First-principles data

DFT-r2SCAN gives FeAlGe2 (Cmmm) a largest atom-resolved magnetic moment of 1.46 Bohr magnetons, a saturation magnetisation μ_0M_s of 0.00 T, an absolute value of the spin polarization at EF of 0.00 % and an E(lowest non-FM order) − E(FM) of -57 meV per magnetic atom.
DFT-r2SCAN predicts that Ba2LuO3(O2) (C2/m) (remark: the magnetic order is undecided) has a largest atom-resolved magnetic moment of 0.30 Bohr magnetons, a saturation magnetisation μ_0M_s of 0.09 T, an absolute value of the spin polarization at EF of 84 % and an E(lowest non-FM order) − E(FM) of 2 meV per magnetic atom.
DFT-r2SCAN gives Fe3Rh4In (Im-3m) a largest atom-resolved magnetic moment of 3.46 Bohr magnetons, a saturation magnetisation μ_0M_s of 1.37 T, an absolute value of the spin polarization at EF of 74 % and an E(lowest non-FM order) − E(FM) of 28 meV per magnetic atom.
DFT-r2SCAN gives Cu2TiO4 (P-1) a largest atom-resolved magnetic moment of 0.58 Bohr magnetons, a saturation magnetisation μ_0M_s of 0.00 T and an E(lowest non-FM order) − E(FM) of -78 meV per magnetic atom.
DFT-r2SCAN predicts that MnFeGa2 (I4/mmm) has a largest atom-resolved magnetic moment of 3.43 Bohr magnetons, a saturation magnetisation μ_0M_s of 0.00 T, an absolute value of the spin polarization at EF of 0.00 % and an E(lowest non-FM order) − E(FM) of -38 meV per magnetic atom.
DFT-r2SCAN predicts that Y6CrGe (C2/m) has a largest atom-resolved magnetic moment of 3.33 Bohr magnetons, a saturation magnetisation μ_0M_s of 0.00 T and an absolute value of the spin polarization at EF of 0.00 %.
DFT-HSE06 gives Ca2CoO4 (P2_1/c) a largest atom-resolved magnetic moment of 3.03 Bohr magnetons, a saturation magnetisation μ_0M_s of 0.00 T and an E(lowest non-FM order) − E(FM) of -5 meV per magnetic atom.
DFT-r2SCAN gives Sc2TcO5 (C2/c) a largest atom-resolved magnetic moment of 1.59 Bohr magnetons, a saturation magnetisation μ_0M_s of 0.00 T and an E(lowest non-FM order) − E(FM) of -144 meV per magnetic atom.
r2SCAN+rVV10 predicts that IrO(AsO4) (Pnma) has a largest atom-resolved magnetic moment of 0.23 Bohr magnetons, a saturation magnetisation μ_0M_s of 0.00 T, an absolute value of the spin polarization at EF of 0.00 % and an E(lowest non-FM order) − E(FM) of -7 meV per magnetic atom.
DFT-r2SCAN gives Sc2Mg3Co3 (P-3m1) (remark: the magnetic order is undecided) a largest atom-resolved magnetic moment of 1.77 Bohr magnetons, a saturation magnetisation μ_0M_s of 0.27 T, an absolute value of the spin polarization at EF of 30 % and an E(lowest non-FM order) − E(FM) of 0.0 meV per magnetic atom.
r2SCAN+U gives Ho2CrO5 (C2/c) (remark: 4f moments left out) a largest atom-resolved magnetic moment of 1.50 Bohr magnetons, a saturation magnetisation μ_0M_s of 0.21 T and an E(lowest non-FM order) − E(FM) of 1 meV per magnetic atom.
DFT-r2SCAN gives Ca3IrO6 (P2_1/c) a largest atom-resolved magnetic moment of 1.17 Bohr magnetons, a saturation magnetisation μ_0M_s of 0.00 T and an E(lowest non-FM order) − E(FM) of -35 meV per magnetic atom.
DFT-r2SCAN predicts that V4N3 (Pbam) has a largest atom-resolved magnetic moment of 0.59 Bohr magnetons, a saturation magnetisation μ_0M_s of 0.00 T, an absolute value of the spin polarization at EF of 0.00 % and an E(lowest non-FM order) − E(FM) of -13 meV per magnetic atom.
DFT-HSE06 gives NaSrRuSiO6 (F-43m) a largest atom-resolved magnetic moment of 1.51 Bohr magnetons, a saturation magnetisation μ_0M_s of 0.00 T and an E(lowest non-FM order) − E(FM) of -89 meV per magnetic atom.
r2SCAN+U gives Cu3Os4O12 (P2/m) a largest atom-resolved magnetic moment of 0.77 Bohr magnetons, a saturation magnetisation μ_0M_s of 0.08 T and an absolute value of the spin polarization at EF of 33 %.
r2SCAN+rVV10 gives NbCrP3 (P2_1/m) a largest atom-resolved magnetic moment of 2.50 Bohr magnetons, a saturation magnetisation μ_0M_s of 0.00 T, an absolute value of the spin polarization at EF of 0.00 % and an E(lowest non-FM order) − E(FM) of -145 meV per magnetic atom.
DFT-r2SCAN gives La2Cr2B3 (Pmma) a largest atom-resolved magnetic moment of 2.69 Bohr magnetons, a saturation magnetisation μ_0M_s of 0.00 T, an absolute value of the spin polarization at EF of 0.00 % and an E(lowest non-FM order) − E(FM) of -20 meV per magnetic atom.
DFT-r2SCAN gives Co4Ge (R-3m) a largest atom-resolved magnetic moment of 1.95 Bohr magnetons, a saturation magnetisation μ_0M_s of 1.41 T, an absolute value of the spin polarization at EF of 61 % and an E(lowest non-FM order) − E(FM) of 72 meV per magnetic atom.
r2SCAN+rVV10 gives Na2VCoH6 (Fm-3m) a largest atom-resolved magnetic moment of 2.03 Bohr magnetons, a saturation magnetisation μ_0M_s of 0.54 T, an absolute value of the spin polarization at EF of 100 % and an E(lowest non-FM order) − E(FM) of 52 meV per magnetic atom.
r2SCANh gives V2SiO4 (Fd-3m) a largest atom-resolved magnetic moment of 2.13 Bohr magnetons, a saturation magnetisation μ_0M_s of 0.00 T and an E(lowest non-FM order) − E(FM) of -385 meV per magnetic atom.
r2SCAN+rVV10 gives Nb2Se5 (R-3m) (remark: the magnetic order is undecided) a largest atom-resolved magnetic moment of 0.25 Bohr magnetons, a saturation magnetisation μ_0M_s of 0.03 T, an absolute value of the spin polarization at EF of 3 % and an E(lowest non-FM order) − E(FM) of 0.0 meV per magnetic atom.
DFT-r2SCAN gives LiMn2Pd3 (Pmma) a largest atom-resolved magnetic moment of 4.13 Bohr magnetons, a saturation magnetisation μ_0M_s of 0.00 T, an absolute value of the spin polarization at EF of 0.00 % and an E(lowest non-FM order) − E(FM) of -85 meV per magnetic atom.
HSE06+D3 gives Bi2NiHfO6 (Pc) a largest atom-resolved magnetic moment of 1.69 Bohr magnetons, a saturation magnetisation μ_0M_s of 0.00 T and an E(lowest non-FM order) − E(FM) of -38 meV per magnetic atom.
r2SCAN+U predicts that monoclinic Li3Fe2(PO4)3 has a largest atom-resolved magnetic moment of 3.99 Bohr magnetons, a saturation magnetisation μ_0M_s of 0.00 T and an E(lowest non-FM order) − E(FM) of -14 meV per magnetic atom.
DFT-r2SCAN gives Au2RuMoO6 (P3) (remark: the magnetic order is undecided) a largest atom-resolved magnetic moment of 1.31 Bohr magnetons, a saturation magnetisation μ_0M_s of 0.07 T and an absolute value of the spin polarization at EF of 31 %.
DFT-r2SCAN gives CaIrO3F (Pnn2) a largest atom-resolved magnetic moment of 0.62 Bohr magnetons, a saturation magnetisation μ_0M_s of 0.00 T and an absolute value of the spin polarization at EF of 0.00 %.
DFT-r2SCAN predicts that NiCuAg3 (P-3) (remark: the magnetic order is undecided) has a largest atom-resolved magnetic moment of 0.83 Bohr magnetons, a saturation magnetisation μ_0M_s of 0.11 T, an absolute value of the spin polarization at EF of 37 % and an E(lowest non-FM order) − E(FM) of 0.0 meV per magnetic atom.
r2SCAN+U predicts that Ge3MoO6 (C2221) (remark: the magnetic order is undecided) has a largest atom-resolved magnetic moment of 1.10 Bohr magnetons, a saturation magnetisation μ_0M_s of 0.16 T and an E(lowest non-FM order) − E(FM) of 0.0 meV per magnetic atom.
DFT-r2SCAN predicts that Ag2RhHfO5 (P1) (remark: the magnetic order is undecided) has a largest atom-resolved magnetic moment of 0.43 Bohr magnetons, a saturation magnetisation μ_0M_s of 0.08 T, an absolute value of the spin polarization at EF of 3 % and an E(lowest non-FM order) − E(FM) of 0.0 meV per magnetic atom.
r2SCAN+U predicts that LiNi3O4 (I4_1) has a largest atom-resolved magnetic moment of 1.66 Bohr magnetons, a saturation magnetisation μ_0M_s of 0.17 T and an E(lowest non-FM order) − E(FM) of -16 meV per magnetic atom.
r2SCAN+U gives Ba8V7O22 (C2/m) (remark: the magnetic order is undecided) a largest atom-resolved magnetic moment of 1.52 Bohr magnetons, a saturation magnetisation μ_0M_s of 0.15 T and an E(lowest non-FM order) − E(FM) of 1 meV per magnetic atom.
DFT-r2SCAN predicts that VMnH4 (I4_1/amd) has a largest atom-resolved magnetic moment of 3.26 Bohr magnetons, a saturation magnetisation μ_0M_s of 0.00 T, an absolute value of the spin polarization at EF of 0.00 % and an E(lowest non-FM order) − E(FM) of -38 meV per magnetic atom.